We ran r²SCAN on Ti3RuTe6 [R-3, rhombohedral] and found that its log moment slope with log volume is 4.41 and its hydrostatic bulk modulus is 53.9 GPa.
When YHg2 [P6/mmm, hexagonal] is calculated with r²SCAN, the log moment slope with log volume is -0.14 and the hydrostatic bulk modulus is 70.4 GPa.
When WMnP [Pnma] is calculated with r²SCAN, the log moment slope with log volume is 2.49 and the hydrostatic bulk modulus is 220 GPa.
When NbNi14Al [P4/mmm, tetragonal] is calculated with r²SCAN, the log moment slope with log volume is 1.06 and the hydrostatic bulk modulus is 215 GPa.
When Cu2PtO5 [C2/c, monoclinic] is calculated with r²SCAN, the log moment slope with log volume is -0.02 and the hydrostatic bulk modulus is 179 GPa.
We ran r²SCAN on V3WMn4 [Pmmm, orthorhombic] and found that its log moment slope with log volume is 2.19 and its hydrostatic bulk modulus is 103 GPa.
When ZrCoRhGa [F-43m] is calculated with r²SCAN, the log moment slope with log volume is 1.23 and the hydrostatic bulk modulus is 174 GPa.
We ran r²SCAN on KNi2S2 [I4/mmm, tetragonal] and found that its log moment slope with log volume is 1.35 and its hydrostatic bulk modulus is 47.3 GPa.
When CrFe4Rh5 [P4/mmm, tetragonal] is calculated with r²SCAN, the log moment slope with log volume is 0.39 and the hydrostatic bulk modulus is 206 GPa.
We ran r²SCAN on YSc5Mg4 [P4/mmm, tetragonal] and found that its log moment slope with log volume is 0.65 and its hydrostatic bulk modulus is 50.1 GPa.
We ran r²SCAN on Ti6ZnGa [Pm-3, cubic] and found that its log moment slope with log volume is 7.21 and its hydrostatic bulk modulus is 116 GPa.
When TaMnRhPt [Pmmm, orthorhombic] is calculated with r²SCAN, the log moment slope with log volume is 1.12 and the hydrostatic bulk modulus is 225 GPa.
We ran r²SCAN on CoGeON [P4/mmm] and found that its log moment slope with log volume is 0.43 and its hydrostatic bulk modulus is 175 GPa.
We ran r²SCAN on La7Ge3 [P63mc, hexagonal] and found that its log moment slope with log volume is 1.73 and its hydrostatic bulk modulus is 41.1 GPa.
We ran r²SCAN on Co2P [Pm, monoclinic] and found that its log moment slope with log volume is 1.24 and its hydrostatic bulk modulus is 222 GPa.
When CaLa2N [P-3m1, trigonal] is calculated with r²SCAN+rVV10, the log moment slope with log volume is 0.42 and the hydrostatic bulk modulus is 38.5 GPa.